First-principles data

Crystal, Method, Remark, Result
Pnnm InS(010) on Pa-3 MgTe2(110), r2SCAN+rVV10, -, work of separation per unit area 0.675 J/m²; minimum atom–atom distance between film and substrate 2.43 Å; interface dipole potential 0.949 eV
junction between β-Al0.25Ga1.75O3 and β-Al0.75Ga1.25O3 (substrate: β-Ga2O3(−201)), a dielectric-dependent hybrid + SOC, this method failed a lab check: barrier for holes, band offset VBM(β-Al0.25Ga1.75O3) − VBM(β-Al0.75Ga1.25O3) 0.0825 eV
HfSi on BP(001), r2SCAN, -, interface energy 1.47 J/m²
CaMg2N2(0001)/cubic HfO2(111) heterojunction, r2SCAN+rVV10 with HSE06 band edges, -, band offset VBM(CaMg2N2) − VBM(HfO2) 3.00 eV; band offset CBM(CaMg2N2) − CBM(HfO2) 0.871 eV
AlN/Al0.1875Ga0.8125N on AlN(0001), HSE06 + SOC, -, band offset CBM(Al0.1875Ga0.8125N) − CBM(AlN) -1.21 eV; computed Eg(AlN) 5.64 eV; computed Eg(Al0.1875Ga0.8125N) 3.69 eV
Bi(0001) on a LaOBr(001) (matlockite structure) substrate, r2SCAN+rVV10 with HSE06 band edges, -, electron barrier height 1.79 eV
"film of ScAl3(100) on Ca3PN(100), fit 2", r2SCAN+rVV10, -, minimum atom–atom distance between film and substrate 1.93 Å; interface dipole potential 2.25 eV
"film of GaSb(110) on cubic HfO2(110), fit 2", r2SCAN+rVV10, -, work of separation per unit area 0.701 J/m²; minimum atom–atom distance between film and substrate 1.82 Å; interface dipole potential 1.15 eV